First-principles data

PBE0-D3(BJ) predicts that the gas-phase reaction RhH(PF3)4 → RhH(PF3)3 + PF3 (remark: not checked against measurements) has a bond-breaking enthalpy at 298 K of 134.6 kJ/mol and a ΔS$_{rxn}$ at 298 K and 1 bar of 205 J/(mol K).

PBE0-D3(BJ) gives the gas-phase reaction InCl2(OtBu) → InCl(OtBu) + Cl (remark: not checked against measurements) a bond-breaking enthalpy at 298 K of 356.6 kJ/mol and a ΔS$_{rxn}$ at 298 K and 1 bar of 137 J/(mol K).